Within HSE06 on r2SCAN+rVV10 geometries, monoclinic (P21/c) Hf0.5Zr0.5O2 with Al on 6.25% of the cation sites, Ti on 3.12% of the cation sites and compensating vacancies on 1.56% of the O sites (stress-free, one quasi-random Zr15Hf14Al2TiO63 cell) (remark: not checked against measurements) is found to have a calculated energy band gap (counting any defect levels) of 5.0 eV.